## trigonal Mg2RuH6 (P-3)
r2SCAN meta-GGA results
scattering efficiency S of the strongest band at Raman shifts from 1800 to 2800 cm⁻¹: 432.3 10⁻⁹ per cm and steradian